DFT results

Task: estimate the r²SCAN+rVV10 on rescaled rev-vdW-DF2 geometries result for substitutional Ti (Si site, 1.4 Å deep) in Si-terminated RhSi(011) (MnP prototype) (axes b < a < c) (remark: the same calculation in rev-vdW-DF2 missed its lab check on pure metals).
Answer: substitution energy of Ti for Si relative to bulk Ti and bulk Si 1.09 eV and energy of the impurity at this site relative to the same kind of site 4.2 Å deep (negative means more stable here) -0.04 eV

Q: What does BEEF-vdW on rescaled rev-vdW-DF2 geometries give for Ta in place of one Al atom in the top plane of the Al/Co-terminated CoAl(110) surface (remark: the same calculation in rev-vdW-DF2 missed its lab check on pure metals)?
A: The substitution energy of Ta for Al relative to bulk Ta and bulk Al is 0.67 eV and the energy of the impurity at this site relative to the same kind of site 4.1 Å deep (negative means more stable here) is -0.08 eV.